Calculated properties

When a two-dimensional structure of Sb₂SeTe₂ (strained +1.2% along both in-plane axes) is calculated with r2SCAN, the IP is 5.21 eV.
When a two-dimensional structure of Bi₃SbTe₆ is calculated with HSE06, the IP is 5.53 eV.
When a sheet of GaTe (+3% uniaxial strain in its plane, at right angles to a shortest lattice vector, other dimensions held) is calculated with HSE06, the IP is 5.67 eV.
We ran r2SCAN on a sheet of BiSbSe3 (+2% biaxial strain in its plane) (remark: doubtful) and found that its IP is 5.97 eV.
When a sheet of WS2 (+1% uniaxial strain in its plane, at right angles to a shortest lattice vector) is calculated with PBEsol, the IP is 5.72 eV.
When a two-dimensional structure of BiSb₅Se₃Te₆ (uniaxially strained by +1.5% along a shortest lattice vector, transverse dimensions unchanged) is calculated with PBEsol, the IP is 5.06 eV.
When a two-dimensional structure of CaSn₃O₄ (strained +3% along both in-plane axes) is calculated with PBEsol+D3(BJ) (remark: doubtful), the IP is 4.83 eV.
When a two-dimensional structure of indium monosulfide is calculated with PBE0@PBE, the IP is 7.28 eV.
When a sheet of AlP is calculated with LDA, the IP is 5.48 eV.
We ran PBEsol on a two-dimensional structure of germanium selenide and found that its IP is 4.28 eV.
When a two-dimensional structure of vanadium disulfide (fixed VSe₂ cell) is calculated with r2SCAN, the IP is 5.76 eV.
We ran LDA on a two-dimensional structure of tungsten ditelluride and found that its IP is 4.98 eV.